First-principles data

With r2SCAN, we obtain for tetragonal GaNbSb in P4/nmm, tetragonal a calculated electronic band gap of 0.00 eV.
Calculations on Ag2FeSbO6 in P21/c with HSE06 yield a calculated electronic band gap of 1.59 eV.
With HSE06, we obtain for trigonal NiEuLiF6 in P-31c, trigonal a calculated electronic band gap of 3.39 eV.
Calculations on monoclinic C14H10N2OS in Pc, monoclinic with r²SCAN+rVV10 yield a calculated electronic band gap of 2.04 eV.